Computed values

C segregated to the coincidence interface between Ru(0001) and TiN(001) (1.01 nm² of interface per solute atom, surface cell ratio 16:11, relative rotation 4.3°, residual TiN strain 3.1% / -0.2%) was studied in r²SCAN (remark: not checked against measurements; an idealized interface, with no sites tried inside the TiN), where its energy change on moving the solute from an interstitial site in bulk Ru to the most stable segregation site equals -1.04 eV.